{"formula": "interstitial H near the interface of amorphous SiO2 on amorphous InGaZnO4", "case": "1.9 Å into the amorphous InGaZnO4 from interface 2, bonded to 1 O at charge +1, bonded to 1 O at charge -1", "xc": "TASK", "remark": "one site in one model; the glass itself may hold the carrier; the H stays a proton, with its electrons on the stack's own atoms; the same calculation in HSE06 missed its lab check", "transition level above valence band of amorphous InGaZnO4 (+1/-1) [eV]": 2.44}
{"formula": "V_O with 2 N substituting for 2 adjacent O, near the amorphous Al₂O₃/amorphous InGaZnO₄ interface", "case": "5.1 Å into the amorphous Al2O3 from interface 1", "xc": "DFT (r2SCAN)", "remark": "one site in one model; one charge is only metastable; the glass itself may hold the carrier; includes a wider rearrangement of the stack; the same calculation in HSE06 missed its lab check", "transition level above valence band of amorphous InGaZnO4 (+4/+3) [eV]": -0.36}